SrFe₂O₄ (No. 62) / derived from displacements and Berry phases for the dielectric response (r2SCAN+U) / mean infrared-active phonon frequency: 244 cm⁻¹
Bi2FeGaO6 (Pc) / derived from displacements and Berry phases for the dielectric response (r2SCAN+U) / mean infrared-active phonon frequency: 136 cm⁻¹
NaGdFe₂Ti₄O₁₂ (No. 105) / derived from displacements and Berry phases for the dielectric response (r2SCAN+U) / mean infrared-active phonon frequency: 140 cm⁻¹
Gd₃NbO₇ (No. 40) / derived from displacements and Berry phases for the dielectric response (r2SCAN) / mean infrared-active phonon frequency: 118 cm⁻¹
La₄Gd₄Cu₄ZrTiO₂₀ (No. 2) / derived from displacements and Berry phases for the dielectric response (r2SCAN+U) / mean infrared-active phonon frequency: 170 cm⁻¹
LaGdCuTiO₆ (No. 11) / derived from displacements and Berry phases for the dielectric response (r2SCAN+U) / mean infrared-active phonon frequency: 159 cm⁻¹
Bi3Fe2GaO9 (Cc) / derived from displacements and Berry phases for the dielectric response (r2SCAN+U) / mean infrared-active phonon frequency: 137 cm⁻¹
Fe₂TiO₅ (No. 2) / derived from displacements and Berry phases for the dielectric response (r2SCAN+U) / mean infrared-active phonon frequency: 209 cm⁻¹
TiNbVO6 (P21) / derived from displacements and Berry phases for the dielectric response (r2SCAN) / mean infrared-active phonon frequency: 88 cm⁻¹
TiV₂O₆ (No. 12) / derived from displacements and Berry phases for the dielectric response (r2SCAN+U) / mean infrared-active phonon frequency: 199 cm⁻¹
BiCoO(PO4) (P21/c) / derived from displacements and Berry phases for the dielectric response (r2SCAN+U) / mean infrared-active phonon frequency: 148 cm⁻¹
Ca₂Ru₂O₇ (No. 4) / derived from displacements and Berry phases for the dielectric response (r2SCAN) / mean infrared-active phonon frequency: 186 cm⁻¹
GdTiMoO6 (P21/c) / derived from displacements and Berry phases for the dielectric response (r2SCAN+U) / mean infrared-active phonon frequency: 174 cm⁻¹
LiFeO2 (Pna21) / derived from displacements and Berry phases for the dielectric response (r2SCAN+U) / mean infrared-active phonon frequency: 458 cm⁻¹
CaVO₃ (No. 2) / derived from displacements and Berry phases for the dielectric response (r2SCAN+U) / mean infrared-active phonon frequency: 281 cm⁻¹
Bi₂FeTa₃O₁₂ (No. 7) / derived from displacements and Berry phases for the dielectric response (r2SCAN+U) / mean infrared-active phonon frequency: 93 cm⁻¹
VSbO₃ (No. 62) / derived from displacements and Berry phases for the dielectric response (r2SCAN+U) / mean infrared-active phonon frequency: 165 cm⁻¹
BiRuO₄ (No. 14) / derived from displacements and Berry phases for the dielectric response (r2SCAN+U) / mean infrared-active phonon frequency: 151 cm⁻¹
NiTa₂O₆ (No. 60) / derived from displacements and Berry phases for the dielectric response (r2SCAN+U) / mean infrared-active phonon frequency: 244 cm⁻¹